Computed values

Calculations on tantalum tungsten selenide (TaW$_{3}$Se$_{8}$) [P$\bar{6}$m2] (+2% strain along the [11$\bar{2}$0] axis, no transverse cell relaxation) with HSE06+D3(BJ) yield a calculated band-gap energy of 0.00 eV.